Simulation summary

Within SCAN, a nanosheet of SbNbC2 is found to have a calculated Eg of 0.86 eV.
PbSi2Ge3 in Imm2 was studied in SCAN, where its calculated Eg equals 0.00 eV.
tetragonal ordered Ba0.5Sr0.5TiO3 in P4/mmm, tetragonal (1/1 SL) was studied in GW (G0W0 from PBE), where its calculated Eg equals 3.17 eV. Experimentally, Ba0.5Sr0.5TiO3 (alloy, Pm-3m) has an optical gap of 3.2 eV (film, spin-coated at 8000 rpm on Si, annealed at 850 C, Tauc plot from reflectance).
rhombohedral ordered LiTa0.5Nb0.5O3 in R3, rhombohedral (1/1 SL) was studied in HSE06@PBE, where its calculated Eg equals 5.46 eV.
Within HSE06@PBE, orthorhombic BiLiCs2 in Cmcm, orthorhombic is found to have a calculated Eg of 1.04 eV.
monoclinic Nb2TaN3 in Cm, monoclinic was studied in WC, where its calculated Eg equals 0.00 eV.
rhombohedral Nb2CN in R-3m, rhombohedral was studied in r2SCAN, where its calculated Eg equals 0.00 eV.
Within PBEsol0, a nanosheet of WS2 (tungsten(IV) sulfide) (bilayer, 180° twist, S on top of W) is found to have a calculated Eg of 2.55 eV.
Hg2TeSe in P3m1 was studied in PBE0 (remark: doubtful: the k-mesh, or the interpolation on it, may be too coarse), where its calculated Eg equals 0.49 eV.
hexagonal NbTaCN in P-6m2, hexagonal (4/4 SL) was studied in MS2, where its calculated Eg equals 0.00 eV.
Within HSE03, cubic barium metatitanate in Pm-3m, cubic is found to have a calculated Eg of 2.92 eV. Experiment gives BaTiO3 (Pm-3m) a band gap of 3.41 eV (thermal gap from high-temperature equilibrium conductivity (above 600 C), conductivity minimum vs PO2).
A nanosheet of Ge2SbBiSe5 was studied in HSE06, where its calculated Eg equals 1.00 eV.
Within PBE0@PBE, Y2AlN3 in Immm is found to have a calculated Eg of 2.47 eV.
Within revPBE, tetragonal NbZrCN in P4/mmm, tetragonal (1/1 SL) is found to have a calculated Eg of 0.00 eV.
Within LDA, monoclinic BaPBr in Cc, monoclinic is found to have a calculated Eg of 0.24 eV.
Within HSEsol, trigonal NaInI4 (sodium tetraiodoindate) in P3m1, trigonal is found to have a calculated Eg of 0.00 eV.
Within rev-vdW-DF2, a sheet of WTe2 (two layers, parallel, Te over Te) is found to have a calculated Eg of 1.10 eV.
tetragonal ordered Si0.5Ge0.5O2 in P-421m, tetragonal (2/2 SL) was studied in GLLB-SC, where its calculated Eg equals 4.81 eV.
CdSO4 in Cmcm was studied in rSCAN, where its calculated Eg equals 3.47 eV.
Within PBEsol+D3(BJ), a nanosheet of ordered In0.5Ga0.5Te (180°-twisted bilayer with Te in the hollow position) is found to have a calculated Eg of 0.77 eV.
Within vdW-DF-cx, a nanosheet of NbS2 (niobium(IV) sulfide) (bilayer, one layer rotated by 180°, S directly above S) is found to have a calculated Eg of 0.00 eV.
Within LDA, a nanosheet of Sb2Se2Te (2L, parallel, top-layer Se over bottom-layer Te) is found to have a calculated Eg of 0.27 eV.
monoclinic MgSnSi2N4 in Cm, monoclinic was studied in PBEsol, where its calculated Eg equals 0.82 eV.
A sheet of Ga2TeSe (two layers, turned 180°, Te over a hollow) was studied in HSE06@PBE, where its calculated Eg equals 1.64 eV.